{"compound": "Ga–P bond oxidation in Ga(OH)2(H2O)-PH2 (GaP cluster model) by aqueous Cl2", "system": "with 3 extra water molecules treated explicitly, 1 mol L⁻¹ etchant, oxidation via a multistep mechanism", "method": "r2SCAN-D4/SMD//B3LYP-D4", "remark": "this method missed its lab check; rough, as its top isn't a saddle; the metal has fewer neighbors than in many solids, so may react far more easily than its film; the metal may hold too few waters; ωB97M-V's barriers on metals are below measured ones", "maximum Gibbs energy rise from the reactants or any minimum to a later transition state at 25 °C [kJ mol⁻¹]": 21.9, "log10 of the pseudo-first-order Eyring rate constant per bond in s⁻¹ at 25 °C and 1 mol/L etchant": 9.0}
{"compound": "the aqueous cleavage of the Si-Si bond of Si(OH)-Si at a corner of a ten-atom cage cut from silicon and capped with H, as on a (111) face (a cluster model of silicon) by OH⁻", "system": "3 further explicit waters, etchant at 1 mol/L, direct path with no adduct", "method": "ωB97M-V/SMD//B3LYP-D4", "remark": "this method missed its lab check; a lower path may exist", "maximum Gibbs energy rise from the reactants or any minimum to a later transition state at 25 °C [kJ mol⁻¹]": 80.5, "log10 of the pseudo-first-order Eyring rate constant per bond in s⁻¹ at 25 °C and 1 mol/L etchant": -1.3, "per-bond log_10(k_TST/L mol⁻¹ s⁻¹) at 25 °C in the dilute limit": 1.9}
{"compound": "aqueous cleavage of the Si-Si bond of SiH3-SiH3 (a cluster model of silicon) by HF with acetic acid", "system": "direct mechanism with no adduct intermediate, 3 additional explicit waters, preformed etchant complex at 1 mol/L", "method": "DLPNO-CCSD(T)/CBS//B3LYP-D4 plus ωB97M-V/SMD solvation", "remark": "this method missed its lab check", "maximum Gibbs energy rise from the reactants or any minimum to a later transition state at 25 °C [kJ mol⁻¹]": 114.0, "per-bond log10 TST rate (rate in s⁻¹) for 1 M preassociated etchant at T = 25 °C": -7.2}
{"compound": "the aqueous cleavage of the Si-N bond of Si(NH2)2F-NHSiH3 (a cluster model of silicon nitride) by water (helped by F⁻)", "system": "3 further explicit waters, etchant at 1 mol/L, an alternative to the lowest path found, associative path", "method": "PBE0-D3(BJ)/SMD//B3LYP-D4", "remark": "this method missed its lab check; ωB97M-V's Si-N barriers are far below those from measured etch rates", "maximum Gibbs energy rise from the reactants or any minimum to a later transition state at 25 °C [kJ mol⁻¹]": 66.9}
{"compound": "aqueous oxidation of the Si-Si bond of SiH(OH)-Si on an edge of a ten-atom cage cut from silicon and capped with H, as on a (100) face (a cluster model of silicon) by peracetic acid", "system": "3 extra explicit H2O, [etchant] = 1 M, multistep oxidation, not the lowest path found", "method": "PBE0-D3(BJ)/SMD//B3LYP-D4", "remark": "this method missed its lab check", "maximum Gibbs energy rise from the reactants or any minimum to a later transition state at 25 °C [kJ mol⁻¹]": 79.3}
{"compound": "the aqueous cleavage of the Si-N bond of Si(NH2)F2-NHSiH3 (a cluster model of silicon nitride) by H3PO4", "system": "3 further explicit waters, etchant at 1 mol/L, associative path", "method": "LC-ωPBE-D3(BJ)/SMD//B3LYP-D4", "remark": "this method missed its lab check; probably overstates the barrier, as another protonated group would leave first; ωB97M-V's Si-N barriers are far below those from measured etch rates", "maximum Gibbs energy rise from the reactants or any minimum to a later transition state at 25 °C [kJ mol⁻¹]": 45.8, "log10 of the pseudo-first-order Eyring rate constant per bond in s⁻¹ at 25 °C and 1 mol/L etchant": 4.8}
{"compound": "rupture by HF in an aqueous medium of the silicon-silicon bond in the SiH(GeH3)2-SiH3 cluster used to model SiGe", "system": "with 3 extra water molecules treated explicitly, 1 mol L⁻¹ etchant, direct pathway involving no adduct", "method": "PBE0-D3(BJ)/SMD//B3LYP-D4", "remark": "this method missed its lab check", "maximum Gibbs energy rise from the reactants or any minimum to a later transition state at 25 °C [kJ mol⁻¹]": 126.4, "log10 of the pseudo-first-order Eyring rate constant per bond in s⁻¹ at 25 °C and 1 mol/L etchant": -9.4}
{"compound": "aqueous cleavage of the Sn-O bond of Sn(OH)3-OGa(OH)2(H2O) (a cluster model of an oxide of In, Ga, Zn or Sn, such as IGZO or ITO) by OH⁻", "system": "hydrolysis reaction, 3 additional explicit waters, etchant concentration 1 mol/L", "method": "ωB97M-V/C-PCM//B3LYP-D4", "remark": "this method missed its lab check; the metal has fewer neighbors than in many solids, so may react far more easily than its film; the metal may hold too few waters; ωB97M-V's barriers on metals are below measured ones; forms with a further bridge, which can be much lower, were left out", "maximum Gibbs energy rise from the reactants or any minimum to a later transition state at 25 °C [kJ mol⁻¹]": 47.0, "log10 of the pseudo-first-order Eyring rate constant per bond in s⁻¹ at 25 °C and 1 mol/L etchant": 4.6}
{"compound": "hydrolytic cleavage of the tantalum–oxygen bond of the Ta2O5 model compound TaO(OH)2-OTaO(OH)2 by H3O⁺ in aqueous acid", "system": "1 further explicit water, etchant at 1 mol/L, hydrolysis", "method": "r2SCAN-D4/SMD//B3LYP-D4", "remark": "this method missed its lab check; rough, as its top isn't a saddle; the metal has fewer neighbors than in many solids, so may react far more easily than its film; the metal may hold too few waters; with so few waters the separated reactants lie too high, so the etchant seems too reactive; ωB97M-V's barriers on metals are below measured ones; forms with a further bridge, which can be much lower, were left out", "maximum Gibbs energy rise from the reactants or any minimum to a later transition state at 25 °C [kJ mol⁻¹]": 53.2, "log10 of the pseudo-first-order Eyring rate constant per bond in s⁻¹ at 25 °C and 1 mol/L etchant": 3.5}
{"compound": "NH3-mediated Sn–O bond scission in the SnO2 model cluster Sn(OH)3-OSn(OH)3 in water", "system": "3 additional explicit H₂O, etchant at 1 mol L⁻¹, path starting with binding of the new group at the metal center", "method": "ωB97M-V/SMD//B3LYP-D4", "remark": "this method missed its lab check; the metal has fewer neighbors than in many solids, so may react far more easily than its film; the metal may hold too few waters; ωB97M-V's barriers on metals are below measured ones; forms with a further bridge, which can be much lower, were left out", "maximum Gibbs energy rise from the reactants or any minimum to a later transition state at 25 °C [kJ mol⁻¹]": 55.6, "log10 of the pseudo-first-order Eyring rate constant per bond in s⁻¹ at 25 °C and 1 mol/L etchant": 3.0}
{"compound": "the aqueous cleavage of the Ga-P bond of Ga(OH)2(H2O)-PH2 (a cluster model of GaP) by acetic acid", "system": "3 further explicit waters, etchant at 1 mol/L, an alternative to the lowest path found, a path on which the metal first binds the new group", "method": "r2SCAN-D4/SMD//B3LYP-D4", "remark": "this method missed its lab check; the metal has fewer neighbors than in many solids, so may react far more easily than its film; the metal may hold too few waters; ωB97M-V's barriers on metals are below measured ones", "maximum Gibbs energy rise from the reactants or any minimum to a later transition state at 25 °C [kJ mol⁻¹]": 62.1}
{"compound": "wet-chemical oxidation of the Ge-Si bond in native-oxide-capped SiGe (Ge(OSiH3)(SiH3)2-SiH3 cluster) by aqueous PAA (peracetic acid)", "system": "1 M etchant plus 3 more explicit water molecules, one-step oxidation channel, not the lowest channel identified", "method": "LC-ωPBE-D3(BJ)/SMD//B3LYP-D4", "remark": "this method missed its lab check; ωB97M-V's barriers for Ge and SiGe are far above those from measured etch rates", "maximum Gibbs energy rise from the reactants or any minimum to a later transition state at 25 °C [kJ mol⁻¹]": 114.9}
{"compound": "hydrolytic cleavage of the yttrium–oxygen bond of the Y2O3 model compound Y(OH)F(H2O)-OY(OH)2(H2O) by H3O⁺ in aqueous acid", "system": "hydrolysis reaction, 3 additional explicit waters, etchant concentration 1 mol/L", "method": "r2SCAN-D4/SMD//B3LYP-D4", "remark": "this method missed its lab check; the metal has fewer neighbors than in many solids, so may react far more easily than its film; the metal may hold too few waters; ωB97M-V's barriers on metals are below measured ones; forms with a further bridge, which can be much lower, were left out", "maximum Gibbs energy rise from the reactants or any minimum to a later transition state at 25 °C [kJ mol⁻¹]": 38.7, "log10 of the pseudo-first-order Eyring rate constant per bond in s⁻¹ at 25 °C and 1 mol/L etchant": 6.0}
{"compound": "the aqueous cleavage of the Si-N bond of Si(NH2)3-NHCH3 (a cluster model of SiCN) by water (helped by H3PO4)", "system": "3 further explicit waters, etchant at 1 mol/L, associative path", "method": "ωB97M-V/SMD//B3LYP-D4", "remark": "this method missed its lab check; probably overstates the barrier, as another protonated group would leave first; another path, with a much lower barrier, may be taken instead; ωB97M-V's Si-N barriers are far below those from measured etch rates", "maximum Gibbs energy rise from the reactants or any minimum to a later transition state at 25 °C [kJ mol⁻¹]": 43.9, "log10 of the pseudo-first-order Eyring rate constant per bond in s⁻¹ at 25 °C and 1 mol/L etchant": 5.1}
{"compound": "aqueous cleavage of the Si-O bond of Si(OSiH3)2(SiH3)-OSiH3 (a cluster model of silicon's native oxide) by F⁻", "system": "1 M etchant, 3 more waters treated explicitly, associative channel", "method": "r2SCAN-D4/SMD//B3LYP-D4", "remark": "this method missed its lab check", "maximum Gibbs energy rise from the reactants or any minimum to a later transition state at 25 °C [kJ mol⁻¹]": 63.8, "log10 of the pseudo-first-order Eyring rate constant per bond in s⁻¹ at 25 °C and 1 mol/L etchant": 1.6}
{"compound": "Ge(OSiH3)(SiH3)2-SiH3 + OH⁻(aq) (Ge–Si cleavage, cluster model of SiGe under native oxide)", "system": "1 M etchant, 3 more waters treated explicitly, associative channel", "method": "ωB97M-V/C-PCM//B3LYP-D4", "remark": "this method missed its lab check; rough, as its top isn't a saddle; ωB97M-V's barriers for Ge and SiGe are far above those from measured etch rates", "maximum Gibbs energy rise from the reactants or any minimum to a later transition state at 25 °C [kJ mol⁻¹]": 97.0, "log10 of the pseudo-first-order Eyring rate constant per bond in s⁻¹ at 25 °C and 1 mol/L etchant": -4.2}
{"compound": "acid attack by aqueous H3O⁺ on the silicon nitride model cluster Si(NH2)2F-NHSiH3 with hydrolysis of its Si–N bond", "system": "no further explicit waters, etchant at 1 mol/L, an alternative to the lowest path found, associative path", "method": "DLPNO-CCSD(T)/CBS//B3LYP-D4 plus ωB97M-V/SMD solvation", "remark": "this method missed its lab check; with so few waters the separated reactants lie too high, so the etchant seems too reactive; ωB97M-V's Si-N barriers are far below those from measured etch rates", "maximum Gibbs energy rise from the reactants or any minimum to a later transition state at 25 °C [kJ mol⁻¹]": 147.5}
{"compound": "the aqueous oxidation of the Si-Si bond of Si(OH)F-Si on an edge of a ten-atom cage cut from silicon and capped with H, as on a (100) face (a cluster model of silicon) by peracetic acid", "system": "3 further explicit waters, etchant at 1 mol/L, multistep oxidation", "method": "r2SCAN-D4/SMD//B3LYP-D4", "remark": "this method missed its lab check", "maximum Gibbs energy rise from the reactants or any minimum to a later transition state at 25 °C [kJ mol⁻¹]": 38.2, "log10 of the pseudo-first-order Eyring rate constant per bond in s⁻¹ at 25 °C and 1 mol/L etchant": 6.1}
{"compound": "the aqueous cleavage of the B-O bond of BF2-OSi(OH)3 (a cluster model of borosilicate glass) by acid hydrolysis with H3O⁺", "system": "3 further explicit waters, etchant at 1 mol/L, associative path", "method": "r2SCAN-D4/SMD//B3LYP-D4", "remark": "this method missed its lab check; rough, as its top isn't a saddle; a lower path may exist; probably too high, as the hydronium must stay beside the bond", "maximum Gibbs energy rise from the reactants or any minimum to a later transition state at 25 °C [kJ mol⁻¹]": 42.3, "log10 of the pseudo-first-order Eyring rate constant per bond in s⁻¹ at 25 °C and 1 mol/L etchant": 5.4}
{"compound": "NH3-aided breaking of the Si-Si bond by H2O under aqueous conditions in silicon modeled as the cluster SiH2(SiH3)-SiH3", "system": "1 M etchant, 3 more waters treated explicitly, associative channel", "method": "r2SCAN-D4/SMD//B3LYP-D4", "remark": "this method missed its lab check", "maximum Gibbs energy rise from the reactants or any minimum to a later transition state at 25 °C [kJ mol⁻¹]": 83.2, "log10 of the pseudo-first-order Eyring rate constant per bond in s⁻¹ at 25 °C and 1 mol/L etchant": -1.8}
{"compound": "the aqueous cleavage of the Si-O bond of Si(OSiH3)(OH)2-OSiH3 (a cluster model of SiO2) by F⁻ with NH4⁺", "system": "3 further explicit waters, etchant at 1 mol/L, its parts already together, associative path", "method": "PBE0-D3(BJ)/SMD//B3LYP-D4", "remark": "this method missed its lab check", "maximum Gibbs energy rise from the reactants or any minimum to a later transition state at 25 °C [kJ mol⁻¹]": 65.0, "per-bond log10 TST rate (rate in s⁻¹) for 1 M preassociated etchant at T = 25 °C": 1.4}
{"compound": "HF2⁻ attack on a Si(GeH3)F2-GeH3 cluster representing SiGe with Si–Ge bond rupture in aqueous medium", "system": "1 M etchant, 3 more waters treated explicitly, associative channel", "method": "LC-ωPBE-D3(BJ)/SMD//B3LYP-D4", "remark": "this method missed its lab check; B3LYP-D4 and ωB97M-V disagree, so the saddle may be misplaced; ωB97M-V's barriers for Ge and SiGe are far above those from measured etch rates", "maximum Gibbs energy rise from the reactants or any minimum to a later transition state at 25 °C [kJ mol⁻¹]": 63.6, "log10 of the pseudo-first-order Eyring rate constant per bond in s⁻¹ at 25 °C and 1 mol/L etchant": 1.7}
{"compound": "oxidative attack of aqueous HO2⁻ on the Ge–Si bond of the Ge(SiH3)(OH)2–SiH3 cluster model of SiGe", "system": "with 3 extra water molecules treated explicitly, 1 mol L⁻¹ etchant, oxidation via a multistep mechanism", "method": "PBE0-D3(BJ)/SMD//B3LYP-D4", "remark": "this method missed its lab check; another path, with a much lower barrier, may be taken instead; ωB97M-V's barriers for Ge and SiGe are far above those from measured etch rates", "maximum Gibbs energy rise from the reactants or any minimum to a later transition state at 25 °C [kJ mol⁻¹]": 29.4, "log10 of the pseudo-first-order Eyring rate constant per bond in s⁻¹ at 25 °C and 1 mol/L etchant": 7.6}
{"compound": "aqueous VO(OH)2-OVO(OH)2 + H2O2 reaction (V–O cleaved, etchant O–O bond preserved, V2O5 cluster model)", "system": "3 additional explicit H₂O, etchant at 1 mol L⁻¹, path starting with binding of the new group at the metal center", "method": "ωB97M-V/SMD//B3LYP-D4", "remark": "this method missed its lab check; the metal has fewer neighbors than in many solids, so may react far more easily than its film; the metal may hold too few waters; ωB97M-V's barriers on metals are below measured ones; forms with a further bridge, which can be much lower, were left out", "maximum Gibbs energy rise from the reactants or any minimum to a later transition state at 25 °C [kJ mol⁻¹]": 47.9, "log10 of the pseudo-first-order Eyring rate constant per bond in s⁻¹ at 25 °C and 1 mol/L etchant": 4.4}